First-principles data

Q: What does rev-vdW-DF2 give for 2H-WTe2?
A: The volume per atom is 25 A^3/atom.

Task: estimate the PET-OMat-S (machine-learned potential) result for monoclinic WMoN2 [Cm, No. 8].
Answer: B0 351 GPa